Simulation summary

Compound & Space group & Case & Method & Distance from the Pd atom to its nearest neighbour, S (charge -2) [Å] & Displacement of the Pd atom from the lattice site (charge -2) [Å] \\
\hline
zinc-blende ZnS & F$\bar{4}$3m, #216 & Pd substitutional on Zn ($\mathrm{Pd_{Zn}}$) & DFT-r2SCAN & 2.32 & 0.72 \\